{"compound": "Fe₄Mn₃(112̄0)", "space_group": "R3m", "system": "film 4.9 angstroms in thickness", "method": "PBEsol", "remark": "not the ground state; doubtful", "net magnetization [μB/atom]": 1.4}
{"compound": "Ag₈Ti", "space_group": "I4/mmm", "method": "r2SCAN", "net magnetization [μB/atom]": 0.2}
{"compound": "Cu₂Mn₂Rb₂S₃Te", "space_group": "C2", "method": "LDA", "remark": "not the ground state", "net magnetization [μB/atom]": 1.0}
{"compound": "AgCrSrTe₃(010)", "space_group": "P2₁/m", "system": "film 8.4 angstroms in thickness", "method": "PBEsol+U", "net magnetization [μB/atom]": 0.5}
{"compound": "ErMg₂", "space_group": "P6₃/mmc", "method": "HSE06", "net magnetization [μB/atom]": 1.1}
{"compound": "Co₅Ir₄", "space_group": "I4/mmm", "method": "optPBE-vdW", "net magnetization [μB/atom]": 0.7}
{"compound": "Li₅Ni₇", "space_group": "Pmm2", "method": "WC", "net magnetization [μB/atom]": 0.2}
{"compound": "In2HfO5", "system": "(001) film, about 11 Å thick (on the ordered crystal's own axes), with V for the outermost In", "method": "PBEsol", "net magnetization [μB/atom]": 0.2}
{"compound": "BrClITi", "space_group": "P2₁/m", "method": "rev-vdW-DF2", "remark": "doubtful: the cell's symmetry or starting geometry may have kept it from a lower structure", "net magnetization [μB/atom]": 0.0}
{"compound": "Ga₃Mn", "space_group": "P4₂/mnm", "method": "LDA", "net magnetization [μB/atom]": 0.2}
{"compound": "Ni5Ge", "system": "(100) film, about 11 Å thick, with Pd for the outermost Ni", "method": "r2SCAN", "net magnetization [μB/atom]": 0.3}
{"compound": "AmCl3", "space_group": "P63/m", "system": "(0001) surface, 6.2 Å film", "method": "PBEsol", "net magnetization [μB/atom]": 1.5}
{"compound": "Co₂IrTi₃", "space_group": "P3̄m1", "method": "HSEsol", "net magnetization [μB/atom]": 0.4}
{"compound": "Eu2SeS3", "space_group": "Imm2", "method": "PBEsol", "net magnetization [μB/atom]": 2.0}
{"compound": "O₈V₃W", "space_group": "Immm", "method": "r2SCAN-L", "net magnetization [μB/atom]": 0.4}
{"compound": "FeIO₆Sr(112̄0)", "space_group": "P312", "system": "film 7.8 angstroms in thickness", "method": "r2SCAN", "remark": "not the ground state; doubtful: two programs disagree under PBEsol", "net magnetization [μB/atom]": 0.4}